Simulation summary

crystal, symmetry, method, result
NiPdSi₂, Pmc2₁, r²SCAN, "electrons per atom (filled shells, Ni 3d) 8.9; band centre from the Fermi level (filled shells, Ni 3d) -3.04 eV; electrons per atom (filled shells, Pd 4d) 9.2; band centre from the Fermi level (filled shells, Pd 4d) -4.68 eV; electrons per atom (filled shells, Si 3p) 2.8; band centre from the Fermi level (filled shells, Si 3p) -4.63 eV"
La₄YAg₅, P4/mmm, r²SCAN, "electrons per atom (filled shells, Ag 4d) 9.7; band centre from the Fermi level (filled shells, Ag 4d) -5.09 eV"
Ra2Cu2VF12, P-1, r2SCAN+U, "electrons per atom (filled shells, Cu 3d) 9.1; band centre from the valence band top (filled shells, Cu 3d) -3.06 eV; electrons per atom (filled shells, V 3d) 2.7; band centre from the valence band top (filled shells, V 3d) -4.06 eV; electrons per atom (filled shells, F 2p) 5.7; band centre from the valence band top (filled shells, F 2p) -3.45 eV"
Sr₂₄Ta₈O₄₃, P1, r²SCAN, "electrons per atom (filled shells, Ta 5d) 2.4; band centre from the valence band top (filled shells, Ta 5d) -6.34 eV; electrons per atom (filled shells, O 2p) 5.1; band centre from the valence band top (filled shells, O 2p) -4.95 eV"